Simulation summary

AgIn4SbSe8 in R3m, neutral selenium monovacancy (V_Se) (next to 1 Ag and 3 In), 28 atoms per supercell; r²SCAN; mean radial displacement of the defect's first coordination shell (positive outward): 0.336 angstrom; greatest distance moved by any host atom: 0.610 angstrom
FeB-type ZrGe (1 1 0), t_film = 5.1 Å; r²SCAN; γ_surf: 1.5 J m⁻²
In5N4P in R3m, (11-20) surface, 3.6 Å film; DFT-LDA; calculated band gap E_g: 1.4 eV
AuGeP2 (1 1 0) in I-42d, t_film = 7.8 Å; HSE; ionization potential (IP): 5.4 eV
Zr2PdS4 in I4_1/amd, neutral antisite zirconium on the palladium sublattice (Zr_Pd), relative to the pure elements, supercell of 28 atoms; GGA-PBEsol; formation energy E_f: -0.8 eV
K2ZnO2 in Ibam, neutral Li interstitial, 30-atom cell; r²SCAN; greatest distance moved by any host atom: 0.659 angstrom
SrIr4In6 (0 0 1) in I-42m, t_film = 5.0 Å; r²SCAN; average nearest-neighbor distance: 2.796 angstrom; separation of the film's two opposite outermost atomic planes: 4.172 angstrom; shortest nearest-neighbor distance: 2.643 angstrom
Sc2Cu2In in P4/mbm; optB86b-vdW; calculated band gap E_g: 0.0 eV
SrCuNiP2 in I-4m2, cobalt replacing nickel (Co_Ni), on 1 of 5 sublattice sites; PBEsol+DMFT; largest long-lived d-shell local moment in the paramagnetic state: 0.393 μB; maximum equal-time d-shell moment: 1.414 μB
cubic Laves phase Mg2Th, neutral boron interstitial (B_i), 24 atoms per supercell; HSE; DOS within ~0.4 eV of E_F: 0.724 states/eV per atom
CrZrCN in R3m; PET-OMat-S (machine-learned potential) (remark: not the ground state); formation energy from the elements: -0.7 eV/atom
SnZrBr6 in R-3, sulfur replacing bromine (S_Br), on 1 of 24 sublattice sites; HSE; calculated largest gap near E_F: 1.472 eV; calculated HOMO-LUMO energy gap ΔE_HL: 0.000 eV